When the loss of SiI₃ from adsorbed cyclo[CH(SiI₃)CHCHCHCH] to give Cp(ads) and SiI₃(ads) on hexagonal MoSi₂(10-11) terminated by silicon is calculated with harmonic transition-state theory on r2SCAN+rVV10//rev-vdW-DF2 (remark: the same calculation in rev-vdW-DF2 missed its lab check on barriers), the log10(k_1/s⁻¹), forward step, T = 200 °C is -1.9, the log10(k_1/s⁻¹), forward step, T = 300 °C is 0.9, the log10(k_1/s⁻¹), forward step, T = 400 °C is 2.9 and the log10 of the probability of reaction per surface impingement from the gas at 300 °C is -3.7.
When an O atom (bonded to 4 In at 2.06 to 2.38 Å) in amorphous oxide with a metal composition of In:Ga:Zn = 10:1:1 (quenched structure 6, no defects) is calculated with HSE06 on r2SCAN geometries (remark: such values missed their lab check; a learned potential made the glass), the oxygen-17 quadrupolar coupling C_Q is 3.38 MHz.
When antisite Ga on the P sublattice (Ga_P) in GaP (spin magnetic moments of 1 and 0 μB in charge states -1 and -2, respectively) is calculated with HSE06 hybrid DFT (remark: such values missed their lab check), the photoluminescence linewidth at 0 K for recombination of a conduction-band electron with the defect in charge state -1 is 0.20 eV and the emission FWHM at 0 K for hole capture in charge state -2 is 0.17 eV.
We ran r2SCAN meta-GGA on Mo replacing Al at the coincidence interface of RuAl(110) with O-terminated α-quartz SiO₂(0001) (most open Al site substituted (one solute per 1.26 nm²), 10:6 commensurate cells, misorientation 0°, SiO₂ strains 1.1% and -1%) (remark: not checked against measurements; an idealized interface, with no sites tried inside the SiO2; the partner has distorted; may not be fully relaxed; the host has moments that may be an artifact; the interface was relaxed in a higher electronic state) and found that its E_seg vs. substitutional solute in bulk RuAl (E_seg < 0: segregation favored) is 0.69 eV.
When the reaction Ge-O + CH3OH → Ge-OCH3 + H-O of one molecule with one Ge-O bond in GeO₂ in the amorphous state (local environment of one typical 1.76 Å bond before the molecule approaches: 4 O around the attacked Ge, 2 Ge around the departing O, with a 116° bond angle at the latter) is calculated with r2SCAN+rVV10 (remark: a learned potential made the glass), the Bader charge on the attacked Ge atom is 2.49 e and the Bader charge on the leaving O atom is -1.23 e.
We ran optB86b-vdW on r2SCAN geometries on Sb migration by the vacancy mechanism in Os (P63/mmc) (on Os's site, paired with a vacancy of Os) (remark: not checked against measurements) and found that its migration barrier within the (001) plane is 3.36 eV, its E_m (3D), upper bound is 3.49 eV, its peak energy of the highest impurity–vacancy exchange step, measured from the most strongly bound impurity–vacancy pair is 0.96 eV and its impurity–vacancy binding energy (positive if attractive) is 0.97 eV.
When P on Ru's site in amorphous Ru37Ta37N26 (mean over sites) is calculated with PBEsol on r2SCAN geometries (remark: not checked against measurements; a learned potential made the glass; only 2 sites gave a value), the substitution energy with bulk P and bulk Ru as reference states is -1.09 eV.
We ran r2SCAN-D4//ωB97X-D3(BJ) on the reactant complex of the gas-phase oxidative addition Ru(cod)(CO)2 + HCl → RuH(cod)Cl(CO)2 (singlet; cod: 1,5-cyclooctadiene) (remark: not checked against measurements) and found that its 298 K enthalpy referenced to the isolated reactants is -38.0 kJ mol⁻¹.